Simulation summary

Cu1 Mg4 Rh1 (I422, #97), shear strain of +6.75% between the [110] and [001] directions by r2SCAN => average nearest-neighbor distance ⟨dNN⟩ 2.640 Å, minimum first-shell distance around Mg 2.619 Å, distance from Mg to its farthest first-shell neighbor 3.610 Å
Au2 Lu1 Rh1 (P4/mmm, #123), in the unit cell of ScRhAu2 by r2SCAN => average nearest-neighbor distance ⟨dNN⟩ 2.798 Å, avg. NN distance at the Lu site (12 neighbors) 2.862 Å